First-principles data

Within RPBE on rescaled r2SCAN geometries, interstitial O paired with Mg substituting for Cu in Cu in Fm3̄m, No. 225 (108-site supercell) (remark: not checked against measurements) is found to have a maximum binding energy among the configurations examined (attraction positive) of 0.731 eV.